{"compound": "indium(II) selenide", "system": "two-dimensional crystal, ε_biax = +1% in plane", "method": "AM05", "ionization potential [eV]": 5.82}
{"compound": "ordered Bi2Se0.5Te2.5", "system": "two-dimensional crystal", "method": "GGA-PBE", "remark": "doubtful: the k-points may have missed a band edge, or a crossing of bands", "ionization potential [eV]": 5.37}
{"compound": "TiSTe", "system": "two-dimensional crystal, at the lattice parameters of HfSTe", "method": "r²SCAN", "remark": "doubtful", "ionization potential [eV]": 5.19}
{"compound": "TiHf2S3Se3", "system": "two-dimensional crystal", "method": "GGA-PBEsol", "ionization potential [eV]": 5.49}
{"compound": "ZrPtSe4", "system": "two-dimensional crystal", "method": "r²SCAN", "ionization potential [eV]": 5.24}
{"compound": "Sb2Te3", "system": "sheet", "method": "HSE06@PBE", "ionization potential [eV]": 5.15}
{"compound": "SnGeRhVTe6", "system": "sheet", "method": "HSE", "remark": "doubtful", "ionization potential [eV]": 5.19}
{"compound": "ZrPtSe2Te2", "system": "sheet, -1.5% biaxial strain in its plane", "method": "GGA-PBEsol", "remark": "doubtful", "ionization potential [eV]": 4.61}
{"compound": "Sn2Pt2S4Te3Se", "system": "sheet", "method": "HSEsol", "remark": "doubtful: the step to a band edge, which was taken from another method's bands, may not hold here", "ionization potential [eV]": 4.99}
{"compound": "WSeTe", "system": "two-dimensional crystal, ε_biax = +1.5% in plane", "method": "GGA-PBE", "remark": "doubtful", "ionization potential [eV]": 4.65}
{"compound": "GaAl2In3Se6", "system": "two-dimensional crystal, uniaxial ε = +2.25% along the shortest lattice translation", "method": "GGA-PBE", "remark": "doubtful", "ionization potential [eV]": 6.09}
{"compound": "ordered PbS0.5Se0.5", "system": "two-dimensional crystal", "method": "GGA-PBE", "remark": "doubtful", "ionization potential [eV]": 4.58}